intermetallic Ag₃Hg₃Sn₂ [Pmm2, #25] / PET-OMAD-S (machine-learned potential) / bulk modulus B: 65 GPa
HgMg2SeTe2 [I-4m2] / PET-OMat-S (machine-learned potential) / bulk modulus B: 37 GPa